Computed values

HSE06 hybrid DFT run on zinc-blende SiGe (F-43m), Ga on Si's site next to a vacancy of Si, an ordered alloy, charge 0, spin 1/2, about C1 symmetry, nucleus: Ge with 2 Si at 2.43 to 2.45 Å and 1 Ga at 2.56 Å, 3.63 Å from the atom with the most spin (remark: the isotropic part lacks core polarization) finished: principal ⁷³Ge hyperfine value (smallest in size) = -37.8 MHz, principal ⁷³Ge hyperfine value (middle in size) = -38.7 MHz, principal ⁷³Ge hyperfine value (largest in size) = -45.3 MHz
HSE06 hybrid DFT run on tetragonal germanium(IV) oxide, nitrogen-vacancy pair (NO–VO), charge 0, spin 1/2, about C2v symmetry, nucleus: Ge with 1 N at 1.80 Å and 4 O at 1.82 to 1.93 Å, 3.65 Å from the atom with the most spin, mean of 2 alike (remark: this charge is never the stable one; the isotropic part lacks core polarization) finished: principal ⁷³Ge hyperfine value (smallest in size) = -61.3 MHz, principal ⁷³Ge hyperfine value (middle in size) = -61.4 MHz, principal ⁷³Ge hyperfine value (largest in size) = -73.2 MHz
HSE06 hybrid DFT run on diamond-cubic Ge (Fd-3m), As on Ge's site next to a vacancy of Ge, at the measured lattice, charge -2, spin 1/2, about Cs symmetry, nucleus: Ge with 3 Ge at 2.48 to 2.53 Å, with the most spin, mean of 2 alike (remark: probably depends on the cell's size; sensitive to the k-mesh; the isotropic part lacks core polarization) finished: principal ⁷³Ge hyperfine value (smallest in size) = -169 MHz, principal ⁷³Ge hyperfine value (middle in size) = -171 MHz, principal ⁷³Ge hyperfine value (largest in size) = -190 MHz
HSE06 hybrid DFT run on hexagonal La2O3 (P-3m1), Ge on La's site next to Si on La's site, charge -1, spin 1/2, about C1 symmetry, nucleus: Ge with 2 O at 1.91 to 1.95 Å, part of the defect and with the most spin (remark: this charge is never the stable one; the isotropic part lacks core polarization) finished: principal ⁷³Ge hyperfine value (smallest in size) = -19.1 MHz, principal ⁷³Ge hyperfine value (middle in size) = 59.8 MHz, principal ⁷³Ge hyperfine value (largest in size) = 62.2 MHz
HSE06 hybrid DFT run on aluminium nitride, germanium-oxygen pair (GeAl–ON), charge +1, spin 1/2, about Cs symmetry, nucleus: Ge with 3 N at 1.89 to 1.90 Å, part of the defect and with the most spin (remark: this charge is never the stable one; the isotropic part lacks core polarization) finished: principal ⁷³Ge hyperfine value (smallest in size) = -537 MHz, principal ⁷³Ge hyperfine value (middle in size) = -537 MHz, principal ⁷³Ge hyperfine value (largest in size) = -602 MHz